[r2SCAN shifted to the HSE06 gap+SOC] KTl2YCl6 (P21/c): refractive index at 589 nm (nearly perpendicular to the ab plane) = 1.88, refractive index at 589 nm (at 10° from a) = 1.89, refractive index at 589 nm (along b) = 1.90
[r2SCAN+rVV10 shifted to the HSE06 gap] tetragonal In2BiSe4 (P4/nnc, No. 126): refractive index at 589 nm (across c) = 3.29, refractive index at 589 nm (along c) = 3.16
[r2SCAN+rVV10 shifted to the HSE06 gap] C12H12Eu2O16 (P-1): refractive index at 589 nm (at 42° from b) = 1.60, refractive index at 589 nm (at 35° from a) = 1.76, refractive index at 589 nm (at 4° from c) = 1.84
[r2SCAN shifted to the HSE06 gap] tetragonal ZnBeGe2As4 (I-4, No. 82): refractive index at 589 nm (across c) = 4.11, refractive index at 589 nm (along c) = 4.18
[r2SCAN+rVV10 shifted to the HSE06 gap] monoclinic HgTl2Br8 (C2/m, No. 12): refractive index at 589 nm (along b) = 2.25, refractive index at 589 nm (nearly perpendicular to the ab plane) = 2.33, refractive index at 589 nm (at 6° from a) = 2.41
[r2SCAN shifted to the HSE06 gap] triclinic Ag8Sb5As3S16 (P1, No. 1): refractive index at 589 nm (at 21° from a) = 3.48, refractive index at 589 nm (at 45° from b) = 3.53, refractive index at 589 nm (at 35° from c) = 3.85
[r2SCAN+U shifted to the HSE06 gap] rhombohedral ULi6KO6 (R-3m, No. 166): refractive index at 589 nm (across c) = 1.83, refractive index at 589 nm (along c) = 1.77
[r2SCAN shifted to the HSE06 gap] K2TeOF4 (Cmcm): refractive index at 589 nm (along a) = 1.59, refractive index at 589 nm (along b) = 1.57, refractive index at 589 nm (along c) = 1.59
[r2SCAN+rVV10 shifted to the HSE06 gap] monoclinic ordered Hg0.5Cd0.5Se (Cm, No. 8): refractive index at 589 nm (at 19° from c) = 2.79, refractive index at 589 nm (at 47° from a) = 2.81, refractive index at 589 nm (along b) = 2.81
[r2SCAN+rVV10 shifted to the HSE06 gap] tetragonal MgLiFrSe2 (I-4m2, No. 119): refractive index at 589 nm (across c) = 2.16, refractive index at 589 nm (along c) = 2.15
[r2SCAN+U shifted to the HSE06 gap] trigonal RhNiRbF6 (P312, No. 149): refractive index at 589 nm (across c) = 1.53, refractive index at 589 nm (along c) = 1.50
[r2SCAN+U shifted to the HSE06 gap] tetragonal CrGaCl2F (P4/mmm, No. 123): refractive index at 589 nm (across c) = 2.20, refractive index at 589 nm (along c) = 2.01
[r2SCAN shifted to the HSE06 gap] orthorhombic BiCd2O6P (Cmc21, No. 36): refractive index at 589 nm (along a) = 1.99, refractive index at 589 nm (along b) = 1.95, refractive index at 589 nm (along c) = 2.03
[r2SCAN+U shifted to the HSE06 gap] monoclinic CrAg2CaF8 (P2/m, No. 10): refractive index at 589 nm (along b) = 0.73, refractive index at 589 nm (at 47° from c) = 1.29, refractive index at 589 nm (at 42° from a) = 1.59
[r2SCAN+rVV10 shifted to the HSE06 gap] orthorhombic CdNaK2Cl5 (Cmc21, No. 36): refractive index at 589 nm (along a) = 1.68, refractive index at 589 nm (along b) = 1.68, refractive index at 589 nm (along c) = 1.66
[r2SCAN shifted to the HSE06 gap] monoclinic CmNbO4 (P2/c, No. 13): refractive index at 589 nm (at 9° from c) = 2.14, refractive index at 589 nm (along b) = 2.17, refractive index at 589 nm (nearly perpendicular to the bc plane) = 2.29